Crystal	Case	Functional	Remark	Total energy referenced to the AbA BaB-stacked structure [meV per unit cell]	Spacing of the atomic planes bounding the van der Waals gap [Å]
a bilayer of H-MoSeTe (Se-Mo-Te from the bottom) on H-MoSeTe (Te-Mo-Se from the bottom) with its upper layer shifted 1/6 of the cell's long diagonal from AbA AcA stacking	sites lettered from the bottom, anions in capitals, AbA BaB is at 1/3	r2SCAN+rVV10	not checked against measurements	50.30	3.544